DFT results

Formula	Symmetry	Theory	Remark	Phonon resistivity ρph perpendicular to c at T = 300 K [μΩ-cm]	e-ph resistivity at 300 K (I ∥ c) [μΩ-cm]	Total EPC strength λ	Average distance an electron travels between collisions at 300 K [nm]
Hf4AuGa	I422	PBEsol	doubtful	185.7	53.17	0.969	1.389